DFT results

PBEsol run on MnCo2Se4 in #12 finished: energy of formation = -0.37 eV per atom
evGW@r2SCAN run on Rb4HfO4 in #121 finished: calculated smallest direct gap = 4.848 eV
PBEsol run on Ca2AlNbO6 in #225 finished: volume = 11.2 Å³ per atom
PBEsol run on ordered Fe3Si0.5Ge0.5 in #123, NSP calculation finished: density = 8.652 g/cm³, mean distance to the nearest neighbour = 2.433 Å